Computed values

- TiNi2Pt (space group #123), +3% biaxial strain parallel to (001), zero out-of-plane strain: DFT-r2SCAN mean distance to the nearest neighbour 2.658 Å, shortest distance from Ti to its first shell of neighbours 2.658 Å, longest distance from Ti to its first shell of neighbours 2.702 Å
- C29H23OP (space group #9), under 1 GPa: HSE06+D3(BJ) calculated smallest direct gap 4.513 eV